[HSEsol+SOC] ordered Ba0.5Ca0.5AgZn(11-20) surface (P-3m1), 9.3 Å film (remark: doubtful: it includes the strain energy of another functional's geometry): surface energy = 0.72 J/m2
[DFT-HSE06] ordered In0.8Al0.2Sb(100) surface (I-4m2), 6.9 Å film: computed band gap = 0.61 eV
[SevenNet-0 (machine-learned potential)] FeNiAu2 (P4mm), Co substituting for Ni, 1 in 8: substitution energy = 0.35 eV
[DFT (LDA)] Ti2Al3, (100) slab, about 8 Å thick ({110} on the underlying cubic axes), with Si for the outermost Al: computed band gap = 0.00 eV